Simulation summary

amorphous In-Ga-Zn oxide (In:Ga:Zn = 3:2:1), Ga atom (bonded to 4 O; 3.68 Å from the defect) at an O vacancy (charge 0; the missing O was bonded to 1 In, 1 Ga and 2 Zn; nearest metals In at 1.7 Å, Zn at 1.9 Å, Zn at 2.2 Å, Ga at 2.6 Å and In at 3.6 Å); LAK on r2SCAN geometries (remark: such values missed their lab check; a learned potential made the glass; includes a lasting rearrangement of the glass); quadrupole coupling C_Q of ⁷¹Ga: 5.2 MHz
amorphous In-Ga-Zn oxide (In:Ga:Zn = 2:3:1), Ga atom (bonded to 4 O; 3.84 Å from the defect) at an O vacancy with one H 3.4 Å away (charge -1; as H on metal; the missing O was bonded to 2 In, 1 Ga and 1 Zn; the metals nearest to the vacant site are In at 1.5 Å, In at 1.8 Å, In at 2.6 Å, In at 2.8 Å and Ga at 3.4 Å); HSE06 on r2SCAN geometries (remark: such values missed their lab check; a learned potential made the glass; metals trap two of the electrons, and in HSE06 such forms are almost never as stable as charge +1); quadrupole coupling C_Q of ⁷¹Ga: 20.0 MHz